gaseous GeMe3(NEt2)⁺, doublet, cation of: (diethylamino)trimethylgermane
functional: ωB97X-D3(BJ)
Ge Hirshfeld charge: 0.49 e
Hirshfeld charge on each CH3 ligand: 0.00 e
total Hirshfeld charge of the N(C2H5)2 fragment: 0.52 e
net Hirshfeld spin population at the Ge site: 0.02
Hirshfeld spin on each CH₃ ligand: 0.02
Hirshfeld spin population on the NEt2 ligand: 0.95